Simulation summary

When the reaction Rh(cyclo[CCHCHCHCH])* → Rh* + cyclo[CCHCHCHCH]* on Rh(100) is calculated with rev-vdW-DF2 (remark: the saddle has no imaginary mode on a rigid slab), the Rh-C separation at the saddle point for the dissociating bond is 2.97 angstrom, the net Bader charge of the adsorbate at the transition state is -0.28 e and the ΔZPE‡ (forward) is -0.01 eV.